Calculated properties

Ba4Cu2Au [C2/m] by r2SCAN+SOC (remark: doubtful: it includes the strain energy of another functional's geometry) → excess enthalpy over a mechanical mixture of C2/m Ba4Au3 and C2/m Ba4Cu3 11.42 meV per atom